First-principles data

Ba₃Al₂C₃ (P6̄2m, #189) | vdW-DF3-opt2 | ΔE_f: 0.2 eV/atom
MoB₂O₆ (C2, #5) | HSE06 | ΔE_f: -2.2 eV/atom